Crystal	Space group	System	Method	Remark	Result	lab value
Ta<sub>2</sub>O<sub>5</sub> (tantala)	Cmmm, No. 65	at p = 1.5 GPa	PET-OMAD-S (machine-learned potential)	-	shear modulus (Hill average) 67.83 GPa; Young's modulus (Hill average) 185.1 GPa; Poisson's ratio (Hill average) 0.364; longitudinal speed of sound in a polycrystal 6.445 km/s; transverse speed of sound in a polycrystal 2.975 km/s; elastic Debye temperature 417.2 K	Ta2O5 (phase not stated): shear modulus = 58 GPa (effective C44 of textured sputtered film, surface acoustic waves), Young's modulus = 119 GPa (film, e-beam deposited on Co-Cr substrate), Poisson's ratio = 0.29 (film), longitudinal speed of sound = 4.8 km/s (textured polycrystalline sputtered film), transverse speed of sound = 2.6 km/s (textured polycrystalline sputtered film)
ordered PbSe<sub>0.2</sub>Te<sub>0.8</sub>	R-3m, No. 166	-	DFT (r2SCAN)	-	energy of formation -0.54 eV per atom	-
Ra2ZrTiO6	Fm-3m	-	PET-MAD-S 1.6 (machine-learned potential)	-	shear modulus (Hill average) 91.50 GPa; Young's modulus (Hill average) 226.7 GPa; highest zone-centre vibration of the computed cell 637.4 cm⁻¹; Poisson's ratio (Hill average) 0.239; longitudinal speed of sound in a polycrystal 5.805 km/s; transverse speed of sound in a polycrystal 3.402 km/s	-
BaAuAgGe2	I-4m2	-	BLYP	-	density of states within about 0.2 eV of the Fermi level 0.365 states/eV per atom	-
ZrHf<sub>2</sub>S<sub>3</sub>Se<sub>3</sub>	P3m1, No. 156	-	rVV10	-	elastic constant C13 11.38 GPa; elastic constant C33 42.65 GPa; elastic constant C44 10.34 GPa; Poisson's ratio (Hill average) 0.239	-
HfPd<sub>2</sub>Al	P4/mmm, No. 123	-	hybrid DFT (HSE06)	doubtful: it includes the strain energy of another functional's geometry	energy relative to the Fm-3m structure 102.0 meV/atom	-
BeCN2	I-42d	at 6 GPa	PET-OMat-S (machine-learned potential)	-	volume 9.0 Å³ per atom	-
two-layer pseudowollastonite (CaSiO3)	C2/c	+2% biaxial strain in the (001) plane, other dimensions held	GW (G₀W₀@r²SCAN)	-	computed band gap 7.30 eV	-
SrGe5Te6	C2/m	-	DFT (PBEsol)	-	lowest optical phonon at the zone centre (negative if imaginary) -69.35 cm⁻¹	-
Na<sub>2</sub>ZnGeTe<sub>4</sub>	I-4, No. 82	-	PET-OMat-S (machine-learned potential)	-	volume 35.0 Å³ per atom	-
ordered AlP<sub>0.8</sub>As<sub>0.2</sub>	I-4, No. 82	-	HLE16	-	mean electronic relative permittivity 6.843; long-wavelength refractive index (mean over directions) 2.616	-
InAl3P4	Amm2	at 3 GPa	DFT (PBEsol)	-	volume 20.9 Å³ per atom	-
Sr<sub>4</sub>NiPtCu<sub>2</sub>P<sub>4</sub>	Imm2, No. 44	+2% equibiaxial strain in (001), other strain components zero	DFT (r2SCAN)	-	energy relative to the unstrained cell 9.045 meV/atom; mean in-plane stress, positive in tension 3.384 GPa	-
NbCu	P4/mmm	-	HSE12	-	density of states within about 0.2 eV of the Fermi level 0.672 states/eV per atom; mean Fermi velocity 5.709 10⁵ m/s	-
ScAlCO	P6<sub>3</sub>mc, No. 186	uniaxial [1-100] strain of -1.6%	DFT (PBEsol)	-	lowest optical phonon at the zone centre (negative if imaginary) 120.6 cm⁻¹; mean lattice thermal conductivity at 300 K 27.63 W/(m K); lattice thermal conductivity across the c axis at 300 K 29.76 W/(m K); lattice thermal conductivity along the c axis at 300 K 23.36 W/(m K); mean lattice thermal conductivity at 300 K with a single isotope of each element 27.65 W/(m K)	-
Sn5S2Te3	Cm	-2% biaxial strain in the (001) plane	DFT (r2SCAN)	without LO-TO splitting	top optical phonon 221 cm⁻¹	-
InSeF	C2/m, No. 12	-	SG4	-	hole mass (harmonic mean over directions) 0.688 m_e	-
Pd<sub>9</sub>Al<sub>2</sub>In	Immm, No. 71	-	DFT (r2SCAN)	-	energy of formation -0.58 eV per atom	-
TaZrMn4	F-43m	-	DFT (r2SCAN)	doubtful	bulk modulus 180 GPa	-
ZnCd3As4P4	P1	-	DFT (r2SCAN)	-	volume 22.8 Å³ per atom	-
LaPtSb	F-43m, No. 216	keeping the LaNiSb lattice	HSEsol	-	computed smallest direct gap 1.576 eV	-
Cd4HgSe2Te3	Imm2	-	DFT (r2SCAN)	-	mean electron mass 0.06 electron masses	-
Ag<sub>2</sub>CdSnSe<sub>4</sub>	Pm, No. 6	-	hybrid DFT (HSE06)	-	computed band gap 0.17 eV	-
KRbSrCd2S4	Cm	-	DFT (r2SCAN)	-	mean electronic relative permittivity 4.067; long-wavelength refractive index (mean over directions) 2.017	-
CaCu<sub>2</sub>Al	P6<sub>3</sub>/mmc, No. 194	-	DFT (r2SCAN)	-	energy of formation -0.28 eV per atom	-
Be2ZnCdSe4	Pc	-	hybrid DFT (HSE06)	without LO-TO splitting	top optical phonon 514 cm⁻¹	-
V3Cu4	P6/mmm	-	r²SCAN+SOC	-	energy of formation 0.24 eV per atom	-
MoRu<sub>2</sub>IrAl<sub>2</sub>	I4mm, No. 107	-	hybrid DFT (HSE06)	-	computed band gap 0.00 eV	-
Ca<sub>2</sub>PtSe	R-3m, No. 166	-	DFT (PBEsol)	-	hole mass (harmonic mean over directions) 0.235 m_e; shear modulus (Hill average) 27.48 GPa; Young's modulus (Hill average) 70.72 GPa; elastic constant C11 88.33 GPa; elastic constant C12 31.62 GPa	-
GeSb<sub>4</sub>Se<sub>7</sub>	P-3m1, No. 164	[1-100], [0001] shear strain component = +3%	DFT-LDA	doubtful: the k-points may have missed a band edge, or a crossing of bands	computed smallest direct gap 0.364 eV	-
Ti<sub>2</sub>Ni<sub>3</sub>Pd<sub>3</sub>	C222, No. 21	-	WC	-	density of states within about 0.4 eV of the Fermi level 0.923 states/eV per atom	-
ScPt<sub>6</sub>Al	P4/mmm, No. 123	-	PET-OMat-S (machine-learned potential)	-	energy of formation -0.87 eV per atom	-